Computed values

r2SCAN+rVV10 run on unsupported 8-cation-layer (011) slab cleaved from ferroelectric o-HfO2 (Pca21), P ∥ c, 3 HF(ads) per face, 37 Å² cell (remark: not checked against measurements; includes the effect of the field from its faces' net charge) finished: excess normal force per unit width per face along the 5.22 Å cell edge (positive in tension) = -1.37 N/m, excess stress per surface transverse to the 5.22 Å cell edge (positive values tensile) = -2.63 N/m, abs. excess shear stress (per face, along the 5.22 Å cell axis) = 0.42 N/m